Simulation summary

1. HfZr2C2 (space group C2/c), interstitial Al: r²SCAN E_b of one added Al atom -2.39 eV, single-Al insertion potential -0.80 V, relaxation volume Ω_rel of an interstitial aluminum atom 16.4 Å3, change in total cell magnetisation on addition of one aluminum atom 0.00 μB
2. anti-bixbyite zinc nitride, point defect Al(i): r²SCAN (remark: with one Zn atom pushed out of its site, may include the filling of a band, with the framework broken) E_b of one added Al atom -1.86 eV